Simulation summary

According to rev-vdW-DF2, an ordered monolayer of the carboxylic acid C11H5F17O2 (R-COOH → RCOO* + H*, R = 1H,1H,2H,2H-perfluorodecyl, H* on a surface anion) on uncoated GaN(10$\bar{1}$0) substrate (coverage 2.03 molecules nm⁻², 1 per surface cell) has a number of gauche defects in the chains of 0 per cell, a mean number of surface anchoring bonds of 2 per molecule and a mean bonding distance between oxygen in the molecule and gallium in the surface of 1.97 Å.
At the transition-state theory on PBEsol with r2SCAN+rVV10's prefactor level, the Co monomer on Cu(100) with a quarter of the first-layer atoms replaced by Zn (remark: not checked against measurements; the added element's arrangement is assumed; the prefactor is assumed, and may be tenfold off) shows a per-path rate constant for adatom exchange with a surface atom at 25 °C of 7.9 s⁻¹, a per-path rate constant for adatom exchange with a surface atom at 100 °C of 1800 s⁻¹, a per-path rate constant for adatom exchange with a surface atom at 250 °C of 830000 s⁻¹ and a per-path rate constant for adatom exchange with a surface atom at 400 °C of 2.5e+07 s⁻¹.
According to RPBE, one Cu atom adsorbed on two Ag monolayers grown pseudomorphically on Pt(111) (remark: not checked against measurements; the added element's arrangement is assumed) has a hopping diffusion barrier E$_{hop}$ along the lowest-barrier direction of 0.026 eV.
At the PBEsol on HSE06 geometries level, substitutional oxygen on the phosphorus site adjacent to substitutional magnesium on the gallium site (O$_{\mathrm{P}}$–Mg$_{\mathrm{Ga}}$) in GaP (charge -1, spin 1/2, about Cs symmetry, nucleus: Ga with 4 P at 2.35 to 2.36 Å, 3.87 Å from the atom with the most spin, mean of 2 alike) (remark: the isotropic part lacks core polarization) shows an A$_{iso}$(⁶⁹Ga) of 142 MHz and an axial hyperfine coupling constant b of ⁶⁹Ga (with A∥ = a + 2b) of 5.42 MHz.
According to ωB97M-V//ωB97X-D3(BJ), HfH$_2$I$_2$ + AlH$_3$ → HfH$_3$I + AlH$_2$I (gas-phase ligand exchange) (remark: not checked against measurements) has a ΔH of reaction at 298 K of 47.7 kJ/mol, a Gibbs free energy of reaction at 100 °C and 1 bar of 42.5 kJ/mol, a Gibbs free energy of reaction at 200 °C and 1 bar of 40.6 kJ/mol, a Gibbs free energy of reaction at 300 °C and 1 bar of 38.6 kJ/mol and a Gibbs free energy of reaction at 400 °C and 1 bar of 36.6 kJ/mol.
According to rev-vdW-DF2, the surface reaction cyclo[CH(SiH)CHCHCHCH]* -> cyclo[CH(Si)CHCHCHCH]* + H* on mixed Ni–Si-terminated NiSi(010) (cell setting with b < a < c) (remark: not checked against measurements) has a reaction energy relative to isolated adsorbed species, without coadsorbate interactions of -0.01 eV.
According to r2SCAN, polar orthorhombic HfO$_2$ (No. 29) with Y on 6.25% of cation sites, filling adjacent cation planes perpendicular to the b axis one after another, and compensating vacancies on 1.56% of O sites (fully relaxed (zero stress), Hf$_{30}$Y$_2$O$_{63}$ supercell, single ferroelectric domain, Voigt axes 1 ∥ long lattice vector and 3 ∥ P counted from fluorite) (remark: not checked against measurements) has a piezoelectric coefficient d$_{33}$ of -2.0 pm/V, a piezoelectric coefficient d$_{31}$ of -3.6 pm/V, a piezoelectric coefficient d$_{32}$ of -2.0 pm/V, a piezoelectric coefficient d$_{15}$ of -3.7 pm/V, a piezoelectric coefficient d$_{24}$ of 6.3 pm/V and an effective thin-film piezoelectric constant d33,f, clamped in plane, along c of -3.63 pm/V.
At the RPBE//rev-vdW-DF2 level, SiH3CH3 adsorbed on Si-terminated MnP-type RhSi(011) (axes b < a < c) precovered with 4.4 PF3 per nm² (1.58 nm² of surface per periodic cell) (remark: the same calculation in rev-vdW-DF2 missed its lab check on clean surfaces; it binds differently on the clean surface) shows a ΔΔE_ads vs. clean surface (positive = weaker binding) of -0.01 eV.